Calculated properties

## (2×1) phase of H-covered Si(001), band of the twist of GeH2 bonded to two Si (mixed with the wag of GeH2 bonded to two Si; 2 modes per cell) at the reacting site before the step H* + H* → H2(g) (with one atom from each of two neighbouring top atoms that aren't dimerised (GeH-H and GeH-H); each site atom also has an outer H), 2.4 nm² cell
r²SCAN+rVV10 results
intensity-weighted mean harmonic frequency: 573 cm-1
harmonic frequency with H replaced by D: 406 cm-1

## alpha-quartz silicon dioxide (space group P3221, trigonal), fluorine–phosphorus defect pair (F_O–P_Si), charge 0, C1 symmetry, local vibrational mode: the 3rd highest of 3, mostly of atoms other than the defect's P and F, in a phonon gap
HSE06 at r²SCAN's lattice results
remark: its lab check passed, but had no case like this
harmonic wavenumber ν̃: 933 cm-1